First-principles data

rMS-RPBEl predicts that SrRhP (space group P$\bar{6}$m2, no. 187) has a formation energy from the elements of -0.83 eV per atom.

In experiments on ZnTiO3 (R-3), the formation enthalpy is -309.1 kcal/mol (298 K). r2SCAN+D3(BJ) gives ZnTiO$_3$ (space group P$\bar{1}$, no. 2) a formation energy from the elements of -2.52 eV per atom.

PBEsol+D3 predicts that BaGeS2 (space group Pm) has an average volume per atom of 24.9 A^3/atom.

SevenNet-0 (machine-learned potential) predicts that ScZn$_2$BiO$_6$ (space group R3, no. 146) (remark: without LO-TO splitting) has an ω$_{max}$(Γ) of 581 cm-1.